At the r2SCAN meta-GGA level, polar orthorhombic (Pca21) HfO2 with Ti on 6.25% of the cation sites ((001) film at -2% biaxial strain, one quasi-random Hf30Ti2O64 cell, single domain, axis 1 the long one and 3 along the polarization as counted from fluorite) (remark: not checked against measurements) shows a d33,f along the film normal of -1.47 pm/V.
At the DFT-LDA level, wurtzite GaN with Sc on 8.33% of the cation sites ((0001) film at -3% biaxial strain, one quasi-random Ga44Sc4N48 cell, single domain) (remark: the same calculation in r2SCAN+rVV10 missed its lab check) shows a d33,f along the film normal of 1.24 pm/V.
According to r²SCAN+rVV10, GaN (wurtzite), B content 4.17% of cation sites ((0001) film, +2% biaxial strain, one Ga₄₆B₂N₄₈ SQS, single-domain) (remark: this method missed its lab check) has a d33,f along the film normal of 2.65 pm/V.
At the r2SCAN meta-GGA level, polar orthorhombic (Pca21) ZrO2 with Sb on 12.5% of the cation sites and compensating vacancies on 3.12% of the O sites (stress-free, one quasi-random Zr28Sb4O62 cell, single domain, axis 1 the long one and 3 along the polarization as counted from fluorite) (remark: not checked against measurements; functionals disagree widely) shows an effective thin-film piezoelectric constant d33,f, clamped in plane, along c of -55.04 pm/V.
At the DFT-LDA level, Pca2₁ Hf₀.₅Zr₀.₅O₂ with 6.25% Ga on cation sites, compensated by vacancies on 1.56% of O sites (coherently strained (001) film, -3% biaxial, disorder represented by one Hf₁₅Zr₁₅Ga₂O₆₃ quasirandom cell, single ferroelectric domain, 1-axis long, 3-axis parallel to the fluorite-referenced polarization) (remark: not checked against measurements; functionals disagree widely) shows a d33,f along the film normal of -0.52 pm/V.
At the r2SCAN meta-GGA level, wurtzite Al0.75Sc0.25N with O on 6.25% of the anion sites and compensating vacancies on 2.08% of the cation sites ((0001) film at +3% biaxial strain, one quasi-random Al35Sc12N45O3 cell, single domain) (remark: the same calculation in r2SCAN+rVV10 missed its lab check) shows a d33,f along the film normal of 15.38 pm/V.
At the r²SCAN+rVV10 level, wurtzite AlN with Zn on 8.33% of the cation sites and Si on 8.33% of the cation sites ((0001) film at +3% biaxial strain, one quasi-random Al40Zn4Si4N48 cell, single domain) (remark: this method missed its lab check) shows a d33,f along the film normal of 6.88 pm/V.
According to DFT-LDA, Al₀.₇₅Sc₀.₂₅N (wurtzite), Y content 16.7% of cation sites ((0001) film, +3% biaxial strain, one Al₂₈Sc₁₂Y₈N₄₈ SQS, single-domain) (remark: the same calculation in r2SCAN+rVV10 missed its lab check) has a d33,f along the film normal of 32.46 pm/V.